Simulation summary

We ran HSE on oxygen-vacancy–hydrogen complex near the interface of an amorphous HfO2 film on amorphous SiO2 (in the amorphous HfO2, 0.3 Å away from interface 1) (remark: one site in one model; a lower structure may be missing; the passivant doesn't stay bonded at the defect; includes a wider rearrangement of the stack; not checked against measurements) and found that its binding energy relative to interstitial H 4.0 Å into amorphous SiO2, bound positive, Fermi level at the amorphous HfO2 valence band edge is 0.54 eV.